DFT results

Calculations on O3-type sodium cobalt oxide with GGA-PBEsol yield a mean electron effective mass of 1.06 m_e.
With LDA, we obtain for B1 muriate of potash a mean electron effective mass of 0.41 m_e. In experiments on it, the electron mass is 0.922 m_e (polaron mass, cyclotron resonance).
With GGA-PBE, we obtain for zircon-type yttrium orthoarsenate a mean electron effective mass of 0.48 m_e.
With GGA-PBEsol, we obtain for ScInAl2N4 (scandium indium aluminum nitride) [R3m] a mean electron effective mass of 0.56 m_e.
With r²SCAN, we obtain for NaNO2 [Imm2] (+1% biaxial strain in the (010) plane) a mean electron effective mass of 2.66 m_e.
With LDA, we obtain for BeZn2S3 [P3m1] a mean electron effective mass of 0.41 m_e.
With mBJ, we obtain for YGaN2 (yttrium gallium nitride) [P3m1] a mean electron effective mass of 0.23 m_e.
Calculations on zinc-blende ZnS (biaxial ε∥ = +1.6%, (001) plane) with GGA-PBEsol yield a mean electron effective mass of 0.17 m_e. When unstrained ZnS (zincblende, F-43m) is measured, the electron mass is 0.34 m_e (average mass at zone centre).
With r²SCAN+D3(BJ), we obtain for InAlN2 [Pmc21] a mean electron effective mass of 0.20 m_e.
Calculations on zinc-blende CdS [F-43m] (-1.2% biaxial strain in the (001) plane) with WC yield a mean electron effective mass of 0.11 m_e. As measured, unstrained CdS (wurtzite, P63mc) has an electron mass of 0.208 m_e.
With GLLB-SC, we obtain for Ruddlesden-Popper Ba2SnO4 [I4/mmm] (+1.6% uniaxial strain along [001]) a mean electron effective mass of 0.45 m_e.
Calculations on half-Heusler titanium cobalt antimonide [F-43m] with LDA yield a mean electron effective mass of 2.12 m_e.
Calculations on tetragonal lead(II) titanate [P4mm] (biaxial ε∥ = -2%, (001) plane) with vdW-DF2 (remark: doubtful) yield a mean electron effective mass of 0.94 m_e.
Calculations on zinc-blende AlAs [F-43m] (-1% uniaxial strain along [111]) with GGA-PBE yield a mean electron effective mass of 0.33 m_e. In the lab, unstrained AlAs (F-43m) shows an electron mass of 0.35 m_e (density-of-states, approximate).
Calculations on hexagonal lanthanum oxysulphide (biaxial ε∥ = +1.5%, (0001) plane) with PW91 yield a mean electron effective mass of 0.98 m_e.
With GGA-PBEsol, we obtain for rutile tin(IV) oxide [P42/mnm] (biaxial ε∥ = +1.5%, (001) plane) a mean electron effective mass of 0.17 m_e. In the lab, unstrained SnO2 (P42/mnm) shows an electron mass of 0.3 m_e (density-of-states).
Calculations on ordered Mg0.5Zn0.5O [P4/mmm] (biaxial ε∥ = +1.2%, (001) plane) with MS2 yield a mean electron effective mass of 0.23 m_e.
Calculations on wurtzite CdSe [P63mc] (-2% biaxial strain in the (0001) plane) with PBE+D3(BJ) yield a mean electron effective mass of 0.06 m_e. In experiments on unstrained CdSe (wurtzite, P63mc), the electron mass is 0.13 m_e (300 K).
With GFN1-xTB (tight binding), we obtain for BN [Fmm2] (at 4 GPa) a mean electron effective mass of 0.86 m_e.
With PBE+D3, we obtain for matlockite-type BaFCl a mean electron effective mass of 0.54 m_e.
With GGA-PBE, we obtain for rock-salt SrS [Fm-3m] a mean electron effective mass of 0.41 m_e.
Calculations on Ga2AlAs3 (gallium aluminum arsenide) [I-4m2] (ε_[100] = +1.5%, uniaxial) with GGA-PBE yield a mean electron effective mass of 0.06 m_e.
With TPSS, we obtain for zinc-blende indium monophosphide (ε_[110] = +2.4%, uniaxial) a mean electron effective mass of 0.04 m_e. Experiment gives unstrained InP (zincblende, F-43m) an electron mass of 0.078 m_e.
With SCAN, we obtain for T2-MgAl2C2 (biaxial ε∥ = -0.8%, (11-20) plane) a mean electron effective mass of 0.37 m_e.